{"compound": "O4 Sn1 Zn2", "space_group": "Pbam, No. 55", "method": "r²SCAN+rVV10", "G-modulus [GPa]": 65, "Young's modulus [GPa]": 172}